First-principles data

Q: What does GGA-PBEsol give for a neutral missing Zr atom in lithium zirconium nitride [No. 164] (simulation box of 45 atoms) (remark: doubtful: the moment doesn't fit the electron count, so bands are partly filled on this k-mesh)?
A: The total spin moment per cell is 2.132 Bohr magnetons and the largest single-site spin moment (m_max) is 0.322 Bohr magnetons.

Task: estimate the GGA-PBE result for Fe3Ni4 [No. 12].
Answer: near-Fermi-level density of states (DOS, window half-width ≈ 0.2 eV) 0.957 states/eV per atom, spin polarization P close to the Fermi level -65.17 % and largest single-site spin moment (m_max) 2.675 Bohr magnetons

Task: estimate the LDA result for NbWO4 [No. 14].
Answer: near-Fermi-level density of states (DOS, window half-width ≈ 0.4 eV) 0.933 states/eV per atom

Q: What does GGA-PBEsol give for a (001)-oriented surface of Ni2AuSn [No. 63] (4.3-Å-thick slab)?
A: The E_vac − E_F is 4.66 eV.